Formula, Symmetry, Theory, Remark, Formation energy referenced to the I-4 phases of Cd4ZnS5 and Cd4ZnSe5 [meV atom⁻¹]
Cd4ZnSe2S3, P1, PBEsol+D3(BJ), doubtful: it includes the strain energy of another functional's geometry, 0.999